Computed values

Q: What does r2SCAN+rVV10 give for the reaction Mo(C6H6)2 → Mo(C6H6)* + C6H6 on amorphous SiO₂ film surface with an areal OH density of 4.1/nm² (1.45 nm² cell) (remark: one patch of a glass that a learned potential made; the slab has a lower form)?
A: The dTS(Mo–O) of the bond formed in the reaction is 2.66 angstrom, the smallest of the 6 scissile molybdenum–carbon bond distances at the transition state is 2.25 angstrom, the longest molybdenum–carbon distance in the transition state among the 6 such bonds broken in the reaction is 3.00 angstrom and the lower bound for the imaginary normal-mode frequency of the first-order saddle point is 103 cm^-1.

Q: What does optB88-vdW//r2SCAN+rVV10 give for the reaction O-[C3H9Si]* + MoO2Cl2 → O-MoO2Cl* + [C3H9Si]Cl at a full inhibitor layer of (dimethylamino)trimethylsilane (bound by SiMe3(NMe2) + H* → SiC3H9* + C2H7N; 3.4 per nm²), less one molecule per cell, on amorphous InGaZnO4 with 6.9 OH per nm² (1.16 nm² cell) (remark: not checked against measurements; an unconfirmed saddle; one patch of a glass that a learned potential made; other bonds change too; the slab has a lower form)?
A: The ΔETS (vs. separated reactants) is 0.49 eV and the barrier height measured from the adsorbed state is 1.86 eV.